Task: estimate the DFT-PBEsol result for NiPtCo2 (space group Pmmm).
Answer: orbital contribution to the magnetic moment of the most magnetic element 0.068 μB, Hill-averaged Poisson ratio 0.288, vL (polycrystal) 5.533 km/s, transverse elastic wave velocity in the polycrystal 3.018 km/s and Debye temperature from elastic constants 441.2 K

Task: estimate the DFT (LDA) result for AlFeRu2 (space group Fm-3m) (+1.6% equibiaxial strain in (110), other strain components zero) (remark: not the ground state).
Answer: orbital contribution to the magnetic moment of the most magnetic element 0.084 μB, total energy per atom referenced to zero strain 11.51 meV per atom and mean in-plane stress σ∥ (positive = tensile) 8.827 GPa

Task: estimate the DFT-r2SCAN result for BiNiPd6 (space group P4/mmm) (+2% uniaxial strain parallel to [001]) (remark: doubtful).
Answer: orbital contribution to the magnetic moment of the most magnetic element 0.062 μB, total energy per atom referenced to zero strain 1.135 meV per atom and applied uniaxial stress (σ > 0 for tension) 1.256 GPa

Task: estimate the DFT-PBEsol result for NiRhPdGa (space group F-43m) (+2% biaxial strain in the (001) plane).
Answer: orbital contribution to the magnetic moment of the most magnetic element 0.073 μB, total energy per atom referenced to zero strain 3.268 meV per atom and mean in-plane stress σ∥ (positive = tensile) 2.133 GPa

Q: What does DFT-PBEsol give for AlFe3 (space group Fm-3m) (+2% equibiaxial strain in (111), other strain components zero)?
A: The orbital contribution to the magnetic moment of the most magnetic element is 0.059 μB, the total energy per atom referenced to zero strain is 12.32 meV per atom and the mean in-plane stress σ∥ (positive = tensile) is 8.798 GPa.

Task: estimate the BEEF-vdW result for GaFe2Ti (space group P4/mmm).
Answer: orbital contribution to the magnetic moment of the most magnetic element 0.022 μB

Q: What does DFT-r2SCAN give for Al3Co3MoTa (space group Pmm2) (remark: doubtful)?
A: The orbital contribution to the magnetic moment of the most magnetic element is 0.066 μB.

Task: estimate the vdW-DF2 result for Mn2VSi (space group P4/mmm) ((001) biaxial strain, ε = -1.5%).
Answer: orbital contribution to the magnetic moment of the most magnetic element 0.012 μB, total energy per atom referenced to zero strain 6.638 meV per atom and mean in-plane stress σ∥ (positive = tensile) -5.645 GPa

Q: What does DFT-PBEsol give for Cs2LiMnH6 (space group P-3m1) (remark: doubtful: the smearing may have much effect on the result)?
A: The orbital contribution to the magnetic moment of the most magnetic element is -0.009 μB.

Q: What does DFT-PBEsol give for FePd2Ni (space group P4/mmm) ((001) biaxial strain, ε = +2%)?
A: The orbital contribution to the magnetic moment of the most magnetic element is 0.070 μB, the total energy per atom referenced to zero strain is 6.888 meV per atom and the mean in-plane stress σ∥ (positive = tensile) is 4.012 GPa.

Q: What does DFT-PBEsol give for ZnPd2Co (space group P4mm)?
A: The orbital contribution to the magnetic moment of the most magnetic element is 0.086 μB.

Q: What does DFT-r2SCAN give for Co2B (space group I4/mcm) (remark: doubtful)?
A: The orbital contribution to the magnetic moment of the most magnetic element is 0.036 μB.

Task: estimate the DFT-PBEsol result for quaternary Heusler CrFeCoGe (space group F-43m) (-0.8% biaxial strain in the (001) plane).
Answer: orbital contribution to the magnetic moment of the most magnetic element -0.008 μB, total energy per atom referenced to zero strain 0.606 meV per atom and mean in-plane stress σ∥ (positive = tensile) -0.918 GPa

Task: estimate the DFT-PBEsol result for RhCo (space group P4/nmm).
Answer: orbital contribution to the magnetic moment of the most magnetic element 0.066 μB, Hill-averaged Poisson ratio 0.267, vL (polycrystal) 6.250 km/s, transverse elastic wave velocity in the polycrystal 3.523 km/s and Debye temperature from elastic constants 509.3 K

Task: estimate the DFT (LDA) result for Al6MnBa (space group P4/mmm).
Answer: orbital contribution to the magnetic moment of the most magnetic element 0.036 μB, Hill-averaged Poisson ratio 0.277, vL (polycrystal) 5.607 km/s, transverse elastic wave velocity in the polycrystal 3.115 km/s and Debye temperature from elastic constants 383.4 K

Task: estimate the DFT-PBEsol result for PtRh5Cr2 (space group I4/mmm) (remark: doubtful).
Answer: orbital contribution to the magnetic moment of the most magnetic element 0.018 μB

Q: What does DFT-r2SCAN give for MnNi2 (space group P-3m1) (remark: not the ground state; doubtful)?
A: The orbital contribution to the magnetic moment of the most magnetic element is 0.018 μB.

Q: What does DFT (LDA) give for MnAgSe2 (space group R3m) (remark: doubtful: it relaxed to a cell whose proportions differ from the given one's by over 8%)?
A: The orbital contribution to the magnetic moment of the most magnetic element is 0.055 μB.

Task: estimate the DFT-r2SCAN result for VZnGa (space group P63/mmc) (remark: doubtful).
Answer: orbital contribution to the magnetic moment of the most magnetic element -0.023 μB

Q: What does DFT (LDA) give for L12 Fe3Ge (+1% uniaxial strain parallel to [001])?
A: The orbital contribution to the magnetic moment of the most magnetic element is 0.076 μB, the total energy per atom referenced to zero strain is 0.157 meV per atom and the applied uniaxial stress (σ > 0 for tension) is 0.980 GPa.

Task: estimate the WC result for CoPt3 (space group Pm-3m).
Answer: orbital contribution to the magnetic moment of the most magnetic element 0.055 μB

Q: What does DFT-PBEsol give for NiCoRuV (space group Pmmm)?
A: The orbital contribution to the magnetic moment of the most magnetic element is 0.030 μB.

Task: estimate the DFT-PBEsol result for Fe2MnSi (space group Fm-3m) (+2% equibiaxial strain in (001), other strain components zero).
Answer: orbital contribution to the magnetic moment of the most magnetic element 0.017 μB, total energy per atom referenced to zero strain 13.12 meV per atom and mean in-plane stress σ∥ (positive = tensile) 9.844 GPa

Task: estimate the WC result for L12 Ni3Pt (space group Pm-3m) (+2% equibiaxial strain in (111), other strain components zero).
Answer: orbital contribution to the magnetic moment of the most magnetic element 0.025 μB

Q: What does DFT-r2SCAN give for Mn4SiC2As (space group P-6m2) (remark: not the ground state; doubtful)?
A: The orbital contribution to the magnetic moment of the most magnetic element is 0.007 μB.

Task: estimate the DFT (LDA) result for AlFeOsTi (space group F-43m) (+3.6% equibiaxial strain in (001), other strain components zero).
Answer: orbital contribution to the magnetic moment of the most magnetic element 0.077 μB, total energy per atom referenced to zero strain 49.66 meV per atom and mean in-plane stress σ∥ (positive = tensile) 16.10 GPa

Task: estimate the BEEF-vdW result for AlFeCo (space group I4mm).
Answer: orbital contribution to the magnetic moment of the most magnetic element 0.058 μB

Q: What does r²SCAN+rVV10 give for Al2Ir2FeMnTi2 (space group P-4m2) (in the unit cell of Hf2MnFeIr2Al2) (remark: doubtful)?
A: The orbital contribution to the magnetic moment of the most magnetic element is 0.042 μB.

Q: What does DFT-PBEsol give for CrFeIr2 (space group Pmmm) (+1% biaxial strain in the (001) plane) (remark: doubtful)?
A: The orbital contribution to the magnetic moment of the most magnetic element is 0.088 μB, the total energy per atom referenced to zero strain is 5.127 meV per atom and the mean in-plane stress σ∥ (positive = tensile) is 6.483 GPa.

Task: estimate the rVV10 result for CrFe5Zn2 (space group I4/mmm) (remark: doubtful).
Answer: orbital contribution to the magnetic moment of the most magnetic element -0.001 μB, Hill-averaged Poisson ratio 0.254, vL (polycrystal) 6.027 km/s, transverse elastic wave velocity in the polycrystal 3.463 km/s and Debye temperature from elastic constants 502.6 K

Q: What does DFT (LDA) give for L12 FePt3 (space group Pm-3m) (remark: not the ground state)?
A: The orbital contribution to the magnetic moment of the most magnetic element is 0.114 μB.

Task: estimate the DFT-r2SCAN result for AlNiIrMn (space group Pmmm) (remark: doubtful: it relaxed to a cell whose proportions differ from the given one's by over 8%).
Answer: orbital contribution to the magnetic moment of the most magnetic element 0.018 μB, Hill-averaged Poisson ratio 0.290, vL (polycrystal) 5.558 km/s, transverse elastic wave velocity in the polycrystal 3.023 km/s and Debye temperature from elastic constants 426.6 K